Simulation summary

- L12 TiAl3 (Pm-3m), (111) surface: PBEsol surface energy γ 1.12 J/m^2
- CoNi3Be4 (Im-3m), (211)-oriented surface, spin-restricted: r2SCAN surface energy γ 3.24 J/m^2
- Fe8Co3Cu (P4/mmm), (112)-oriented surface: r2SCAN surface energy γ 2.58 J/m^2
- Tl2Sb2O(PO4)2 (P2_1/c), (012)-oriented surface: r2SCAN surface energy γ 0.20 J/m^2
- HfTa2Bi (Cmcm), (010)-oriented surface: r2SCAN surface energy γ 0.73 J/m^2
- ErNiZnSi2 (P4/nmm), (110)-oriented surface, spin-restricted: r2SCAN surface energy γ 1.54 J/m^2
- NiCr2O7 (P63/m), (12-30) surface: r²SCAN+U surface energy γ 0.37 J/m^2
- Ti3Nb2C3N2 (P6_3mc), (10-13)-oriented surface: r2SCAN surface energy γ 2.48 J/m^2
- antifluorite dirhodium phosphide, (111)-oriented surface: r2SCAN surface energy γ 1.72 J/m^2
- Ca3Mg5Zn10 (Cc), (201) surface: r2SCAN surface energy γ 0.94 J/m^2
- SiPF7 (Pmn21), (001) surface: r²SCAN+rVV10 surface energy γ 0.11 J/m^2
- Bi4WO8Te (Ima2), (510) surface: r2SCAN surface energy γ 0.53 J/m^2
- molybdenum diselenide (MoSe2) (P-6m2), (10-14)-oriented surface: r²SCAN+rVV10 (remark: may be polar) surface energy γ 1.18 J/m^2
- Sc3InO6 (Ibca), (111)-oriented surface: r2SCAN surface energy γ 1.08 J/m^2
- K3C4S (R-3m), (0001)-oriented surface: PBEsol surface energy γ 0.04 J/m^2
- Au2Bi3 (P63/mmc), (20-21) surface: r²SCAN+rVV10 surface energy γ 0.67 J/m^2
- cesium metagermanate (Cs2GeO3) (C2/m), (010)-oriented surface: r2SCAN surface energy γ 0.23 J/m^2
- Ru3OsSi4 (R3), (02-21) surface: r2SCAN (remark: may be polar) surface energy γ 2.48 J/m^2
- Sn4SbPTe4 (C2/m), (101)-oriented surface: r2SCAN surface energy γ 0.18 J/m^2
- Zr6SiB11 (P-62m), (30-34)-oriented surface: r2SCAN surface energy γ 2.51 J/m^2
- TaNiAl (F-43m), (110)-oriented surface, spin-restricted: r2SCAN surface energy γ 2.78 J/m^2
- Ti3W (Fm-3m), (310) surface: r2SCAN surface energy γ 2.12 J/m^2
- K2TiTeO6 (Fm-3m), (100)-oriented surface: r2SCAN surface energy γ 0.83 J/m^2
- ZnMoN2 (P6_3mc), (10-13)-oriented surface: r2SCAN (remark: may be polar) surface energy γ 2.24 J/m^2